DFT results

| Crystal | Symmetry | Functional | Remark | Energy of formation [eV per atom] |
|---|---|---|---|---|
| monoclinic SnSi2O6 | C2, monoclinic | LDA | doubtful: it includes the strain energy of another functional's geometry | -2.62 |
| cubic AgAu2Sn | F-43m, cubic | PBE | doubtful: it includes the strain energy of another functional's geometry | 0.00 |
| hexagonal Ta2Nb2ZrMoN6 | P-6, hexagonal | SevenNet-0 (machine-learned potential) | - | -0.86 |
| trigonal LiSrLaTi3O9 | P3m1, trigonal | SevenNet-0 (machine-learned potential) | - | -3.10 |